{"formula": "iridium (Ir)", "case": "substitutional Co (Co_{Ir}), 6.25% Co substitution", "xc": "optB88-vdW", "degree of spin polarisation around E_F [%]": -1.51}
{"formula": "La2CoNiO6 (lanthanum cobalt nickel oxide)", "sg": "R-3", "case": "(11-20)-oriented surface, 8.1 Å thick film", "xc": "r2SCAN", "remark": "doubtful", "degree of spin polarisation around E_F [%]": -23.05}
{"formula": "Ba2EuTaO6 (barium europium tantalum oxide)", "sg": "I4/m", "case": "O-site F (F_{O}) (6-fold site), sublattice concentration 1/18", "xc": "PBEsol", "degree of spin polarisation around E_F [%]": 100, "cell spin magnetic moment [μ_B]": 19}
{"formula": "NiI3 (nickel iodide)", "sg": "R-3", "xc": "LDA", "degree of spin polarisation around E_F [%]": 64.99, "largest atomic spin magnetic moment [μ_B]": 0.568}
{"formula": "VLaOSe2", "sg": "C2/m", "xc": "r2SCAN", "degree of spin polarisation around E_F [%]": 90.63, "largest atomic spin magnetic moment [μ_B]": 1.944}
{"formula": "Y2Co4Si3P", "sg": "P4mm", "case": "neutral H interstitial, 40-atom cell", "xc": "r2SCAN", "remark": "doubtful: the average over energy may be far from the value at the Fermi level itself, and can even change the other way", "degree of spin polarisation around E_F [%]": 12.09}
{"formula": "Co3AuSn2", "sg": "P-3m1", "case": "(10-10) surface, 3.7 Å film", "xc": "PBEsol", "degree of spin polarisation around E_F [%]": -57.31, "largest atomic spin magnetic moment [μ_B]": 1.804}
{"formula": "W3TaSe7Te", "sg": "P3m1", "case": "W-site Mo (Mo_{W}) (site 1 of 3), 16.7% Mo substitution", "xc": "r2SCAN", "degree of spin polarisation around E_F [%]": -2.33, "cell spin magnetic moment [μ_B]": 1.664, "largest atomic spin magnetic moment [μ_B]": 0.404}
{"formula": "intermetallic TiVCrMn", "sg": "P4mm", "case": "(110)-oriented surface, 6.1 Å thick film", "xc": "r2SCAN", "remark": "doubtful", "degree of spin polarisation around E_F [%]": -15.24, "largest atomic spin magnetic moment [μ_B]": 3.146}
{"formula": "LaNiO3 (lanthanum nickel oxide)", "sg": "R-3c", "case": "Ni-site vanadium, sublattice concentration 1/8", "xc": "r2SCAN", "degree of spin polarisation around E_F [%]": 90.85, "cell spin magnetic moment [μ_B]": 9, "largest atomic spin magnetic moment [μ_B]": 1.390}
{"formula": "intermetallic CrZn4", "sg": "I4/m", "case": "(110)-oriented surface, 8.4 Å thick film", "xc": "r2SCAN", "remark": "doubtful", "degree of spin polarisation around E_F [%]": -24.81}
{"formula": "Ba3CaRu2O9", "sg": "P-3m1", "case": "Cu substituting for Ru, 16.7% Cu", "xc": "r2SCAN", "degree of spin polarisation around E_F [%]": 27.78, "cell spin magnetic moment [μ_B]": 3.208, "largest atomic spin magnetic moment [μ_B]": 1.533}
{"formula": "intermetallic Ti3Co8Al", "sg": "Pmmm", "xc": "PBEsol", "degree of spin polarisation around E_F [%]": -10.37, "largest atomic spin magnetic moment [μ_B]": 0.312}
{"formula": "intermetallic RhNi3", "sg": "Pm-3m", "case": "(111)-oriented surface, 8.2 Å thick film", "xc": "PBEsol", "degree of spin polarisation around E_F [%]": -50.94, "largest atomic spin magnetic moment [μ_B]": 0.759}
{"formula": "intermetallic MnFe2PtNi2", "sg": "P4mm", "case": "(110)-oriented surface, 3.7 Å thick film", "xc": "r2SCAN", "remark": "not the ground state; doubtful", "degree of spin polarisation around E_F [%]": -57.22}
{"formula": "TiAg2Al", "sg": "P4/mmm", "case": "(110) surface, 6.3 Å film", "xc": "PBEsol", "degree of spin polarisation around E_F [%]": 1.62, "largest atomic spin magnetic moment [μ_B]": 0.499}
{"formula": "Co2AlSi (cobalt aluminum silicide)", "case": "(110)-oriented slab, approximately 8 Å thick, indexed in the ordered unit cell, with In on the outermost Al sites", "xc": "PBEsol", "remark": "doubtful", "degree of spin polarisation around E_F [%]": -12.06}
{"formula": "Sr2FeNiO6 (strontium iron nickel oxide)", "sg": "Fm-3m", "case": "Fe-site Cu (Cu_{Fe}), sublattice concentration 1/4", "xc": "HLE17", "remark": "doubtful", "degree of spin polarisation around E_F [%]": -52.16, "cell spin magnetic moment [μ_B]": 17.88}
{"formula": "FeZnO3 (iron zinc oxide)", "sg": "R-3", "case": "Zn-site Ga (Ga_{Zn}), sublattice concentration 1/8", "xc": "PBEsol", "remark": "doubtful: two programs disagree under PBEsol", "degree of spin polarisation around E_F [%]": -75.50, "cell spin magnetic moment [μ_B]": 18.96, "largest atomic spin magnetic moment [μ_B]": 3.752}
{"formula": "intermetallic TaCo4Al3", "sg": "I4/mmm", "case": "Al-site Zn (Zn_{Al}) (site 2 of 2), sublattice concentration 1/12", "xc": "PBEsol", "remark": "doubtful", "degree of spin polarisation around E_F [%]": 30.04, "cell spin magnetic moment [μ_B]": 7.622}
{"formula": "intermetallic CrCo7Rh", "sg": "Imm2", "xc": "r2SCAN", "remark": "doubtful: the cells may be in different spin or electronic states, so their differences needn't come from the stated change", "degree of spin polarisation around E_F [%]": -71.80, "largest atomic spin magnetic moment [μ_B]": 3.127, "ΔH_mix relative to CrRh8 (I4/mmm) and CrCo8 (I4/mmm) [meV per atom]": -37.30}
{"formula": "intermetallic Pd7Au", "sg": "Fm-3m", "case": "Pd-site Co (Co_{Pd}) (next to 2 Au and 10 Pd), 14.3% Co substitution", "xc": "PBEsol", "remark": "doubtful", "degree of spin polarisation around E_F [%]": -43.49, "cell spin magnetic moment [μ_B]": 4.079}
{"formula": "intermetallic IrCo2", "sg": "P-6m2", "case": "(11-20)-oriented surface, 3.9 Å thick film", "xc": "HSE06", "remark": "not the ground state; doubtful: the run may have ended in a false, metastable or unconverged electronic or spin state", "degree of spin polarisation around E_F [%]": 31.05, "largest atomic spin magnetic moment [μ_B]": 2.305}
{"formula": "Co4Ga3Ge", "sg": "P4/mmm", "case": "Ni substituting for Co (8-fold site), 1 in 16", "xc": "PBEsol", "remark": "doubtful: the average over energy may be far from the value at the Fermi level itself, and can even change the other way", "degree of spin polarisation around E_F [%]": 13.10}